Calculated properties

## one CO2 molecule on free-standing monolayer h-BN with a ten-atom hole (two fused rings) whose 8 rim atoms each carry one H, the relaxed defect's two sides differ, and one is called the upper, at the transition state for passing through
r²SCAN+rVV10 results
longest C-O bond length in the molecule: 1.169 Å
hole enlargement (displacement away from the guest in the sheet plane, averaged over the nearest atoms): 0.07 Å
maximum atomic displacement in the sheet: 0.99 Å
ΔE_def of the membrane: 0.10 eV
net magnetic moment: 0.00 μB